First-principles data

Ni24Ir5 in I-43m, (100) surface by r2SCAN => r2SCAN-calculated fluorine adsorption energy ΔE_F -0.98 eV
Ca2RuNbO6 in P21/c by HSE06 => calculated energy gap 1.5 eV
rhombohedral aluminum ruthenium oxide (Al3RuO6) in R32 by r2SCAN => E_f -2.7 eV/atom
Tl13Sb5O2 in P-1, wavelength: 633, thickness: 10 by r2SCAN+rVV10 => minimum plasma frequency over polarization directions 0.50 eV, ratio of the second-largest to the largest principal plasma energy 0.64, reflectivity at 633 nm 59 %, plasmonic quality factor −ε1/ε2 at 633 nm 0.00, lightness L* 82, a* value 0.00
orthorhombic La-Pt-Be compound LaPt3Be2 in Cmmm by r2SCAN => calculated energy gap 0.0 eV
tetragonal protactinium copper silicide (PaCu2Si2) in I4/mmm by r2SCAN => volumetric mass density 8.83 g/cm3, formation energy with respect to competing phases -58 meV per atom, energy of cohesion 5.15 eV/atom, total DOS at the Fermi energy 0.84 per eV per atom
CoBO3 in R-3c, (10-17) surface, no spin by r2SCAN (remark: may be polar) => specific surface energy 1.9 J m⁻²
orthorhombic SnOsCo2Sc12Si2 in Immm by r2SCAN => E_f -0.5 eV/atom